Computed values

At the rev-vdW-DF2 level, CF3 adsorbed on bare TiN(100) (coverage 0.86 per nm², intact) shows a shortest interfacial C-Ti bond, adsorbate C to substrate Ti of 2.28 angstrom.
According to optB88-vdW, CoCp(CO)2 adsorbed on bare C54-TiSi2(001) (coverage 0.64 per nm², intact) (remark: the thin slab distorts; the surface is metastable, as it has a lower form; at best metastable, as a reacted form is lower in r2SCAN+rVV10; a bond of the surface opens) has a shortest interfacial C-Ti bond, adsorbate C to substrate Ti of 2.13 angstrom.